We ran r2SCAN meta-GGA on In₃LiCo₄ (space group No. 123) and found that its elastic constant C13 is 81.87 GPa, its elastic constant C33 is 174.7 GPa, its elastic constant C44 is 65.06 GPa, its largest local magnetic moment (spin contribution) is 1.706 μ_B, its ν_H is 0.290 and its longitudinal wave velocity of the polycrystalline aggregate is 4.573 km s⁻¹.

When InRu₂Ta (space group No. 225) (+2.25% shear strain between [110] and [001]) is calculated with r2SCAN+SOC (remark: doubtful: the average over energy may be far from the value at the Fermi level itself, and can even change the other way), the density of states N(E) averaged over approximately E_F ± 0.2 eV is 0.120 states/eV per atom.

When Hf₂LaKO₆ (space group No. 38) (at 7.5 GPa) is calculated with DFT (PBEsol), the longest K–neighbour distance in the first coordination sphere is 3.052 Å and the ΔV/V is -4.153 %.

When CIF₃ (trifluoromethyl iodide) (space group No. 36) (+1.5% biaxial strain in the (010) plane) is calculated with DFT-LDA, the calculated bandgap energy is 3.45 eV.

When Ag₃Pt₃La₂ (space group No. 38) (+2.4% biaxial strain in the (001) plane) is calculated with PET-OMat-S (machine-learned potential), the E(ε) − E(0) is 8.860 meV atom⁻¹ and the average in-plane stress (tensile positive) is 2.401 GPa.

When C₂H₇N₃O₂ (space group No. 2) (at 1 GPa) is calculated with PET-OMAD-S+D3(BJ) (machine-learned potential), the lowest zone-centre optic mode frequency (negative when imaginary) is 72.78 1/cm.

We ran HSE06 hybrid DFT on Pt₇ZrCa₂P₃ (space group No. 119) and found that its formation energy from the elements is -1.16 eV per atom.

We ran MS-PBEl on Ni₄PdCo₂Pt (space group No. 47) (+1% uniaxial strain along [100], other dimensions held) (remark: doubtful: the cells may be in different spin or electronic states, so their differences needn't come from the stated change) and found that its density of states N(E) averaged over approximately E_F ± 0.2 eV is 0.929 states/eV per atom, its DOS spin polarization near E_F is -69.39 % and its largest local magnetic moment (spin contribution) is 2.047 μ_B.

We ran HSE12s+SOC on TaSi₂ (tantalum disilicide) (space group No. 63) (on the lattice of ZrSi2) and found that its density of states N(E) averaged over approximately E_F ± 0.2 eV is 0.368 states/eV per atom.

We ran revTPSS on Ga4Al3P6As (space group R3m) and found that its calculated bandgap energy is 1.34 eV.

We ran r2SCAN meta-GGA on ScLaNa₂Te₄ (space group No. 10) and found that its reciprocal of the direction-averaged inverse hole effective mass is 0.414 m0.

We ran MS2 on Li₅PO (space group No. 123) and found that its effective mass of electrons is 0.47 m0.